compound, symmetry, system, functional, remark, ³⁵Cl isotropic HFCC [MHz], anisotropic ³⁵Cl hyperfine parameter b (A∥ = a + 2b) [MHz]
beta-Ga2O3, -, "complex of C on the O site and Cl on the O site, charge 0, spin 1/2, on the O site with 3 Ga at a mean 1.91 Å and the O site with 4 Ga at a mean 2.01 Å, about Cs symmetry, nucleus: Cl with 3 Ga at 2.21 to 2.49 Å, part of the defect, 2.92 Å from the atom with the most spin", PBEsol on HSE06 geometries, this charge is never the stable one; the isotropic part lacks core polarization; in a test radical the isotropic part was over 25% off the all-electron value, 1.28, 3.15
monoclinic ZrO2, No. 14, "complex of Cl on the O site and Sc on the Zr site, charge +1, spin 1/2, on the O site with 3 Zr at a mean 2.09 Å, about C1 symmetry, nucleus: Cl with 3 O at 2.40 to 2.73 Å, 1 Sc at 2.41 Å and 3 Zr at 2.54 to 3.09 Å, part of the defect, 2.4 Å from the atom with the most spin", HSE06 hybrid DFT, this charge is never the stable one; the isotropic part lacks core polarization; in a test radical the isotropic part was over 25% off the all-electron value, 66.1, 22.8
4H-SiC, -, "complex of Cl on the C site and vanadium on the Si site, 4H polytype, charge 0, spin 1, on the quasi-cubic site of C and the quasi-cubic site of Si, about Cs symmetry, nucleus: Cl with 2 Si at 2.23 to 2.24 Å and 1 V at 2.35 Å, part of the defect, 2.35 Å from the atom with the most spin", PBEsol on HSE06 geometries, the isotropic part lacks core polarization; in a test radical the isotropic part was over 25% off the all-electron value, 0.09, -1.02
sapphire (Al2O3), -, "complex of Cl on the O site and Zr on the Al site, charge 0, spin 1, about C1 symmetry, nucleus: Cl with 3 Al at 2.11 to 2.26 Å and 1 Zr at 2.35 Å, part of the defect, 2.35 Å from the atom with the most spin", DD-PBE0 on HSE06 geometries, the ground state is unsure; the isotropic part lacks core polarization, -5.53, 1.44